DFT results

hexagonal CsCuTe [P6_3/mmc] | BEEF-vdW | Debye temperature Θ_D from the average sound velocity: 174.3 K
zinc-blende CdSe [F-43m], -1% biaxial strain in the (110) plane | PBE0 | theoretical band gap: 1.9 eV; vs observed: unstrained CdSe (zincblende, F-43m): band gap 1.67 eV
tetragonal ordered Hg0.5Zn0.5S [I-42d] | DFT (r2SCAN) | theoretical band gap: 1.0 eV
tetragonal AlAs2Ga2P [I-4m2], at p = 1 GPa | DFT (PBEsol) (remark: without LO-TO splitting) | maximum zone-center phonon frequency (no LO-TO splitting): 392 cm-1
Ni3In2Sn [P6/mmm] | DFT (PBEsol) | incompressibility: 124 GPa
orthorhombic Cu3Ru [Pmmm] | rSCAN (remark: doubtful: it includes the strain energy of another functional's geometry) | E_f: 0.2 eV atom⁻¹
tetragonal AlAs4NSb4 [I-4], +0.5% axial strain in the [110] direction | DFT (r2SCAN) | mean atomic volume: 25 A^3/atom
trigonal ordered GaAs0.5Sb0.5 [P3m1], +1.2% axial strain in the [11-20] direction | MACE-MPA-0 (machine-learned potential) (remark: without LO-TO splitting) | maximum zone-center phonon frequency (no LO-TO splitting): 232 cm-1
Sr3Se2Te [P-3m1] | DFT (PBEsol) | static refractive index n(0) averaged over directions: 2.400 | signed birefringence (n_ε − n_ω): -0.011
monoclinic BrGaSe [P2_1/m] | SevenNet-0+D3(BJ) (machine-learned potential) (remark: doubtful: it relaxed to a cell whose proportions differ from the given one's by over 8%) | E_f: -0.8 eV atom⁻¹
CsKPdCl4 [Pmmm], -3% biaxial strain in the (001) plane | DFT (PBEsol) | ε(0): 5
Cd4SSe2Te [P4/mmm] | BEEF-vdW | mean atomic volume: 25 A^3/atom
orthorhombic Ga2In2LuN5 [Imm2] | DFT-LDA | hole effective mass m_h* harmonically averaged over directions: 0.647 m0
rhombohedral As4Ga3In2Sb [R3m] | optB88-vdW | E_f: -0.2 eV atom⁻¹
rhombohedral As6Ga7P [R3m] | r2SCAN+D4 | E_f: -0.5 eV atom⁻¹
rhombohedral CuNO3 [R-3c] | DFT (PBEsol) | hole effective mass m_h* harmonically averaged over directions: 1.893 m0 | isotropic shear modulus μ (Hill approximation): 23.77 GPa | aggregate Young's modulus Y (VRH): 65.31 GPa | single-crystal elastic constant C11: 141.8 GPa | single-crystal elastic constant C12: 88.54 GPa